formula; case; theory; remark; frozen-atom removal energy (to take neutral Br far away with every atom frozen) [eV]
aminated monoclinic HfO2(001), with 3.8 bridging NH2 and 3.8 bridging OH per nm², then modified (NH2 replaced by Br: 2.8 per nm²); recoil ejection of Br from the surface, momentum imparted along the outward normal to Br lying 0.15 Å below the uppermost atom and held to the surface by 2 Br-Hf bonds, 1.06 nm² surface cell at 0 K; PBEsol on r2SCAN geometries; not checked against measurements; 5.00